Calculated properties

## triclinic FO$_5$V$_3$ [No. 2]
r²SCAN+U shifted to the HSE06 gap results
refractive index for 589 nm light polarised at an angle of 48° to the a-axis: 2.98
principal refractive index at 589 nm (axis inclined 35° to c): 3.30
RI at 589 nm (vibration direction 34° from b): 4.51

## tetragonal AgI$_2$Tl [No. 140]
r²SCAN shifted to the HSE06 gap with spin–orbit coupling results
ordinary index n$_o$ at 589 nm (E ⊥ c): 2.82
refractive index at 589 nm for light polarized along c: 2.87

## monoclinic Cu$_2$K$_3$NaP$_2$ [No. 6]
r²SCAN shifted to the HSE06 gap results
refractive index for 589 nm light polarised at an angle of 37° to the a-axis: 2.51
principal refractive index at 589 nm (axis inclined 52° to c): 3.00
refractive index n$_b$ at 589 nm: 3.98

## monoclinic ClHgTe [No. 12]
r²SCAN+rVV10 shifted to the HSE06 gap results
principal refractive index at 589 nm (axis inclined 39° to c): 2.57
refractive index for 589 nm light polarised at an angle of 45° to the a-axis: 3.02
refractive index n$_b$ at 589 nm: 3.60

## monoclinic BiMnO$_6$SbSr [No. 7]
r²SCAN+U shifted to the HSE06 gap results
principal refractive index at 589 nm (axis inclined 17° to c): 2.16
refractive index n$_b$ at 589 nm: 2.18
refractive index for 589 nm light polarised at an angle of 17° to the a-axis: 2.21

## tetragonal Al$_2$CaTe$_4$ [No. 125]
r²SCAN+rVV10 shifted to the HSE06 gap results
ordinary index n$_o$ at 589 nm (E ⊥ c): 2.89
refractive index at 589 nm for light polarized along c: 3.17

## orthorhombic MgN$_2$O$_6$ [No. 29]
r²SCAN shifted to the HSE06 gap results
refractive index for 589 nm light polarised parallel to the a-axis: 1.65
refractive index n$_b$ at 589 nm: 1.66
refractive index at 589 nm for light polarized along c: 1.63

## LiFe(SeO3)2 [I-42d]
r²SCAN+U shifted to the HSE06 gap results
ordinary index n$_o$ at 589 nm (E ⊥ c): 1.89
refractive index at 589 nm for light polarized along c: 1.96

## tetragonal H$_5$K$_3$Mg [No. 140]
r²SCAN shifted to the HSE06 gap results
ordinary index n$_o$ at 589 nm (E ⊥ c): 1.65
refractive index at 589 nm for light polarized along c: 1.66

## rhombohedral MoO$_{12}$P$_3$TiZn [No. 161]
r²SCAN+U shifted to the HSE06 gap results
ordinary index n$_o$ at 589 nm (E ⊥ c): 1.86
refractive index at 589 nm for light polarized along c: 0.78

## trigonal Br$_2$La$_2$Pb [No. 164]
r²SCAN shifted to the HSE06 gap with spin–orbit coupling results
ordinary index n$_o$ at 589 nm (E ⊥ c): 2.23
refractive index at 589 nm for light polarized along c: 3.17

## Ce1 Cl6 Pd1 [P-1]
r²SCAN+rVV10 shifted to the HSE06 gap results
RI at 589 nm (vibration direction 3° from b): 2.56
refractive index n for 589 nm light polarised nearly normal to the b–c plane: 2.65
principal refractive index at 589 nm (axis inclined 32° to c): 2.93